Computed values

compound & case & theory & remark & result \\
\hline
the reaction SiFI2* → SiFI* + I* on Si-terminated NiSi2(111) & - & harmonic transition-state theory on optB88-vdW//rev-vdW-DF2 & the same calculation in rev-vdW-DF2 missed its lab check on barriers & log10(k_1/s⁻¹), forward step, T = 200 °C 5.6; log10(k_1/s⁻¹), forward step, T = 300 °C 6.8; log10(k_1/s⁻¹), forward step, T = 400 °C 7.7; log10 of the reverse rate constant in s⁻¹ at 300 °C, per site at unit coverages 6.2 \\
the reaction Rh(C2H4)2(Cp)* → Rh(C2H4)(Cp)* + C2H4* on Rh(111) precovered with 5.1 H per nm² & 1.57 nm² cell & harmonic transition-state theory on rev-vdW-DF2 & this method missed its lab check on clean surfaces' barriers; a lower path, on which other bonds change too, may exist; only an estimate, as no saddle converged; may be too fast, as any rise to the separated fragments isn't counted & log10(k_1/s⁻¹), forward step, T = 200 °C 3.3; log10(k_1/s⁻¹), forward step, T = 300 °C 5.4; log10(k_1/s⁻¹), forward step, T = 400 °C 7.0 \\
reaction Mo(Cp)* → Mo* + (Cp)* on Mo(111) & - & harmonic transition-state theory on r²SCAN+rVV10//rev-vdW-DF2 & the same calculation in rev-vdW-DF2 missed its lab check on barriers; DFT didn't follow the whole path & log10(k_1/s⁻¹), forward step, T = 200 °C 0.3; log10(k_1/s⁻¹), forward step, T = 300 °C 2.4; log10(k_1/s⁻¹), forward step, T = 400 °C 3.9; log10 of the reverse rate constant in s⁻¹ at 300 °C, per site at unit coverages 7.6 \\
the reaction NH3* → NH2* + H* on Si-terminated TiSi(210) (axes b < c < a) & - & harmonic transition-state theory on RPBE//rev-vdW-DF2 & - & log10(k_1/s⁻¹), forward step, T = 200 °C 0.3; log10(k_1/s⁻¹), forward step, T = 300 °C 2.4; log10(k_1/s⁻¹), forward step, T = 400 °C 4.0; log10 of the reverse rate constant in s⁻¹ at 300 °C, per site at unit coverages 6.3; log10 of the reactive sticking coefficient at 300 °C -6.9 \\
CH3I_ads → CH3_ads + I_ads on silicon-terminated TiSi2(111) with the C54 structure & - & harmonic transition-state theory on RPBE//rev-vdW-DF2 & - & log10(k_1/s⁻¹), forward step, T = 200 °C 5.3; log10(k_1/s⁻¹), forward step, T = 300 °C 6.6; log10(k_1/s⁻¹), forward step, T = 400 °C 7.5; log10 of the reverse rate constant in s⁻¹ at 300 °C, per site at unit coverages -2.6; log10 of the reactive sticking coefficient at 300 °C -9.8 \\
Ru(cyclo-CCHCHCHCH)(C2H5)(CO)2* → Ru(C2H5)(CO)2* + cyclo-CCHCHCHCH* on Ru(0001) & - & harmonic transition-state theory on r²SCAN+rVV10//rev-vdW-DF2 & the same calculation in rev-vdW-DF2 missed its lab check on barriers; a ligand is bound by another atom than usual & log10(k_1/s⁻¹), forward step, T = 200 °C 0.7; log10(k_1/s⁻¹), forward step, T = 300 °C 2.8; log10(k_1/s⁻¹), forward step, T = 400 °C 4.3 \\
reaction Ir(CH3C(O)CHC(CH2)O)(CO)2* → Ir(CO)2* + CH3C(O)CHC(CH2)O* on Si-terminated IrSi(011) (axes b < a < c) & - & harmonic transition-state theory on rev-vdW-DF2 & this method missed its lab check on barriers; a bond is so stretched that an adsorbate may be little more than its pieces & log10(k_1/s⁻¹), forward step, T = 200 °C 7.3; log10(k_1/s⁻¹), forward step, T = 300 °C 8.2; log10(k_1/s⁻¹), forward step, T = 400 °C 8.9 \\
elementary step Si3H8* → SiH3SiH2SiH2* + H* on the Ni-terminated (100) surface of δ-Ni2Si (axes b < a < c) & - & harmonic transition-state theory on optB88-vdW//rev-vdW-DF2 & the same calculation in rev-vdW-DF2 missed its lab check on barriers; an adsorbate has partly split; the barrier may be too low, as DFT didn't follow the whole path; it probably has a faster way to split & log10(k_1/s⁻¹), forward step, T = 200 °C 12.9; log10(k_1/s⁻¹), forward step, T = 300 °C 13.0; log10(k_1/s⁻¹), forward step, T = 400 °C 13.0; log10 of the reverse rate constant in s⁻¹ at 300 °C, per site at unit coverages 8.9 \\
reaction CH3CH(CH3)N* + O* → CH3C(CH3)N* + OH* on the Cu(111) surface & - & harmonic transition-state theory on rev-vdW-DF2 & this method missed its lab check on barriers & common logarithm of the rate constant of the forward reaction in s⁻¹ per site, at 200 °C and unit coverages 5.3; common logarithm of the rate constant of the forward reaction in s⁻¹ per site, at 300 °C and unit coverages 6.7; common logarithm of the rate constant of the forward reaction in s⁻¹ per site, at 400 °C and unit coverages 7.7; log10 of the reverse rate constant in s⁻¹ at 300 °C, per site at unit coverages -0.6 \\
SiH3CH3(ads) → CH3(ads) + SiH3(ads) on RhSi(011) with Si termination, MnP structure type, axes b < a < c & - & harmonic transition-state theory on RPBE//rev-vdW-DF2 & the reactant is unbound in this method, so this means little & log10(k_1/s⁻¹), forward step, T = 200 °C -7.8; log10(k_1/s⁻¹), forward step, T = 300 °C -4.2; log10(k_1/s⁻¹), forward step, T = 400 °C -1.7 \\
*SiBr2CH3 → *SiBrCH3 + *Br on t-MoSi2(112) (tetragonal phase, Si-terminated) & - & harmonic transition-state theory on r²SCAN+rVV10//rev-vdW-DF2 & the same calculation in rev-vdW-DF2 missed its lab check on barriers & log10(k_1/s⁻¹), forward step, T = 200 °C 6.4; log10(k_1/s⁻¹), forward step, T = 300 °C 7.5; log10(k_1/s⁻¹), forward step, T = 400 °C 8.2; log10 of the reverse rate constant in s⁻¹ at 300 °C, per site at unit coverages 3.9 \\
reaction Al(CH3CH(CH2)CH3)2(EtCp)* → Al(CH3CH(CH2)CH3)(EtCp)* + CH3CH(CH2)CH3* on Al-terminated RuAl(100) & - & harmonic transition-state theory on optB88-vdW//rev-vdW-DF2 & the same calculation in rev-vdW-DF2 missed its lab check on barriers & log10(k_1/s⁻¹), forward step, T = 200 °C 6.2; log10(k_1/s⁻¹), forward step, T = 300 °C 7.1; log10(k_1/s⁻¹), forward step, T = 400 °C 7.8; log10 of the reverse rate constant in s⁻¹ at 300 °C, per site at unit coverages 7.3; log10 of the reactive sticking coefficient at 300 °C 0.0 \\
SiBr2CH3* dissociation to CH3* + SiBr2* on Mo3Si(110)-Si & - & harmonic transition-state theory on r²SCAN+rVV10//rev-vdW-DF2 & the same calculation in rev-vdW-DF2 missed its lab check on barriers & log10(k_1/s⁻¹), forward step, T = 200 °C -0.9; log10(k_1/s⁻¹), forward step, T = 300 °C 1.4; log10(k_1/s⁻¹), forward step, T = 400 °C 3.1; log10 of the reverse rate constant in s⁻¹ at 300 °C, per site at unit coverages 4.1 \\
AlH(Me-amd)* decomposition to AlH* and Me-amd* over Al/Rh-terminated RhAl(110) & Me-amd: N,N'-dimethylacetamidinate & harmonic transition-state theory on RPBE//rev-vdW-DF2 & a much lower path may exist; DFT didn't follow the whole path & log10(k_1/s⁻¹), forward step, T = 200 °C -18.6; log10(k_1/s⁻¹), forward step, T = 300 °C -13.5; log10(k_1/s⁻¹), forward step, T = 400 °C -10.0; log10 of the reverse rate constant in s⁻¹ at 300 °C, per site at unit coverages 1.4 \\
reaction CH2CH* + O* → CH2C* + OH* on the W(110) surface & - & harmonic transition-state theory on optB88-vdW//rev-vdW-DF2 & the same calculation in rev-vdW-DF2 missed its lab check on barriers & common logarithm of the rate constant of the forward reaction in s⁻¹ per site, at 200 °C and unit coverages -3.7; common logarithm of the rate constant of the forward reaction in s⁻¹ per site, at 300 °C and unit coverages -0.7; common logarithm of the rate constant of the forward reaction in s⁻¹ per site, at 400 °C and unit coverages 1.4; log10 of the reverse rate constant in s⁻¹ at 300 °C, per site at unit coverages 8.6 \\
HCO* dissociation to CH* + O* on O/Ir(111) with an initial coverage of 7.8 O atoms/nm² & slab area 1.03 × 10⁻¹⁴ cm² per cell & harmonic transition-state theory on rev-vdW-DF2 & this method missed its lab check on clean surfaces' barriers & log10(k_1/s⁻¹), forward step, T = 200 °C -6.1; log10(k_1/s⁻¹), forward step, T = 300 °C -2.7; log10(k_1/s⁻¹), forward step, T = 400 °C -0.4; log10 of the reverse rate constant in s⁻¹ at 300 °C, per site at unit coverages 5.0 \\
Langmuir–Hinshelwood step Ir(CH2CHCH2)* + H* → Ir* + CH3CHCH2* on the Al/Ir-terminated (110) face of IrAl & - & harmonic transition-state theory on r²SCAN+rVV10//rev-vdW-DF2 & the same calculation in rev-vdW-DF2 missed its lab check on barriers; a much lower path may exist & common logarithm of the rate constant of the forward reaction in s⁻¹ per site, at 200 °C and unit coverages -2.9; common logarithm of the rate constant of the forward reaction in s⁻¹ per site, at 300 °C and unit coverages -0.3; common logarithm of the rate constant of the forward reaction in s⁻¹ per site, at 400 °C and unit coverages 1.5; log10 of the reverse rate constant in s⁻¹ at 300 °C, per site at unit coverages 9.1 \\
Mo(NH3)I* → MoI* + NH3* on the Mo/N-terminated β-Mo2N(001) surface & - & harmonic transition-state theory on rev-vdW-DF2 & this method missed its lab check on barriers & log10(k_1/s⁻¹), forward step, T = 200 °C 4.9; log10(k_1/s⁻¹), forward step, T = 300 °C 6.3; log10(k_1/s⁻¹), forward step, T = 400 °C 7.2 \\
reaction Co(Me-amd)* → Co(CH3NC(CH3)NCH2)* + H* on Al/Co-terminated CoAl(110) & Me-amd: N,N'-dimethylacetamidinate & harmonic transition-state theory on rev-vdW-DF2 & this method missed its lab check on barriers & log10(k_1/s⁻¹), forward step, T = 200 °C 10.8; log10(k_1/s⁻¹), forward step, T = 300 °C 11.2; log10(k_1/s⁻¹), forward step, T = 400 °C 11.5 \\
Ta(CH3O)3* dissociation to Ta(CH3O)2* + CH3O* on Al3Ta(110)-Al & - & harmonic transition-state theory on rev-vdW-DF2 & this method missed its lab check on barriers & log10(k_1/s⁻¹), forward step, T = 200 °C 5.7; log10(k_1/s⁻¹), forward step, T = 300 °C 7.1; log10(k_1/s⁻¹), forward step, T = 400 °C 8.0; log10 of the reverse rate constant in s⁻¹ at 300 °C, per site at unit coverages 8.7 \\
reaction star-C4* → CCC* + C* on Al-terminated γ-TiAl(110) & star-C4: three bare carbon atoms around a fourth & harmonic transition-state theory on r²SCAN+rVV10//rev-vdW-DF2 & the same calculation in rev-vdW-DF2 missed its lab check on barriers; the slab's lower magnetic state isn't used & log10(k_1/s⁻¹), forward step, T = 200 °C 1.5; log10(k_1/s⁻¹), forward step, T = 300 °C 3.6; log10(k_1/s⁻¹), forward step, T = 400 °C 5.0; log10 of the reverse rate constant in s⁻¹ at 300 °C, per site at unit coverages -1.5 \\
reaction Ti(CH3CH(CH3)OH)(CH3CH(CH3)O)(NH)* → Ti(CH3CH(CH3)O)(NH)* + CH3CH(CH3)OH* on N/Ti-terminated TiN(100) & - & harmonic transition-state theory on RPBE//rev-vdW-DF2 & - & log10(k_1/s⁻¹), forward step, T = 200 °C 8.6; log10(k_1/s⁻¹), forward step, T = 300 °C 9.2; log10(k_1/s⁻¹), forward step, T = 400 °C 9.7 \\
C2H2* → 2 CH* on Co(0001) & - & harmonic transition-state theory on r²SCAN+rVV10//rev-vdW-DF2 & the same calculation in rev-vdW-DF2 missed its lab check on barriers & log10(k_1/s⁻¹), forward step, T = 200 °C -3.4; log10(k_1/s⁻¹), forward step, T = 300 °C -0.5; log10(k_1/s⁻¹), forward step, T = 400 °C 1.6; log10 of the reverse rate constant in s⁻¹ at 300 °C, per site at unit coverages 9.0; log10 of the reactive sticking coefficient at 300 °C 0.0 \\
CH2* dissociation to CH* + H* on the NiAl(110) surface exposing both Al and Ni & - & harmonic transition-state theory on RPBE//rev-vdW-DF2 & - & log10(k_1/s⁻¹), forward step, T = 200 °C 10.5; log10(k_1/s⁻¹), forward step, T = 300 °C 11.0; log10(k_1/s⁻¹), forward step, T = 400 °C 11.3; log10 of the reverse rate constant in s⁻¹ at 300 °C, per site at unit coverages 7.8 \\
AlClI(ads) → AlCl(ads) + I(ads) on Al-terminated Al3Ti(110) & - & harmonic transition-state theory on rev-vdW-DF2 & this method missed its lab check on barriers & log10(k_1/s⁻¹), forward step, T = 200 °C 10.4; log10(k_1/s⁻¹), forward step, T = 300 °C 10.8; log10(k_1/s⁻¹), forward step, T = 400 °C 11.1; log10 of the reverse rate constant in s⁻¹ at 300 °C, per site at unit coverages 12.5 \\
the reaction Co(Cp)* → Co* + (Cp)* on Co/Si-terminated CoSi(100) & - & harmonic transition-state theory on optB88-vdW//rev-vdW-DF2 & the same calculation in rev-vdW-DF2 missed its lab check on barriers; a much lower path may exist; DFT didn't follow the whole path & log10(k_1/s⁻¹), forward step, T = 200 °C -8.8; log10(k_1/s⁻¹), forward step, T = 300 °C -4.9; log10(k_1/s⁻¹), forward step, T = 400 °C -2.2; log10 of the reverse rate constant in s⁻¹ at 300 °C, per site at unit coverages 8.5 \\
elementary step SiOCH3* → CH3O* + Si* on the Si-terminated (10-12) surface of NbSi2 & - & harmonic transition-state theory on r²SCAN+rVV10//rev-vdW-DF2 & the same calculation in rev-vdW-DF2 missed its lab check on barriers & log10(k_1/s⁻¹), forward step, T = 200 °C 0.0; log10(k_1/s⁻¹), forward step, T = 300 °C 2.0; log10(k_1/s⁻¹), forward step, T = 400 °C 3.5; log10 of the reverse rate constant in s⁻¹ at 300 °C, per site at unit coverages 1.9 \\
Langmuir–Hinshelwood step ScCl* + H* → Sc* + HCl* on the Al/Sc-terminated (111) face of Al3Sc & - & harmonic transition-state theory on RPBE//rev-vdW-DF2 & no saddle, and the path may rise further & common logarithm of the rate constant of the forward reaction in s⁻¹ per site, at 200 °C and unit coverages -13.8; common logarithm of the rate constant of the forward reaction in s⁻¹ per site, at 300 °C and unit coverages -8.6; common logarithm of the rate constant of the forward reaction in s⁻¹ per site, at 400 °C and unit coverages -5.0; log10 of the reverse rate constant in s⁻¹ at 300 °C, per site at unit coverages 13.1 \\
Ta(CH3OH)(NH2)* decomposition to Ta(NH2)* and CH3OH* over the N-terminated (10-11) facet of epsilon-TaN & - & harmonic transition-state theory on r²SCAN+rVV10//rev-vdW-DF2 & the same calculation in rev-vdW-DF2 missed its lab check on barriers & log10(k_1/s⁻¹), forward step, T = 200 °C 6.2; log10(k_1/s⁻¹), forward step, T = 300 °C 7.5; log10(k_1/s⁻¹), forward step, T = 400 °C 8.5; log10 of the reverse rate constant in s⁻¹ at 300 °C, per site at unit coverages 6.4 \\
the reaction Ni(tmeda)* → Ni* + tmeda* on Ni/Si-terminated NiSi(111) & tmeda: tetramethylethylenediamine & harmonic transition-state theory on r²SCAN+rVV10//rev-vdW-DF2 & the same calculation in rev-vdW-DF2 missed its lab check on barriers & log10(k_1/s⁻¹), forward step, T = 200 °C 3.4; log10(k_1/s⁻¹), forward step, T = 300 °C 5.3; log10(k_1/s⁻¹), forward step, T = 400 °C 6.6; log10 of the reverse rate constant in s⁻¹ at 300 °C, per site at unit coverages 9.7 \\
the reaction SiF3I* → SiF3* + I* on Si-terminated CoSi2(111) & - & harmonic transition-state theory on RPBE//rev-vdW-DF2 & the reactant is unbound in this method, so this means little & log10(k_1/s⁻¹), forward step, T = 200 °C 4.6; log10(k_1/s⁻¹), forward step, T = 300 °C 6.0; log10(k_1/s⁻¹), forward step, T = 400 °C 7.0 \\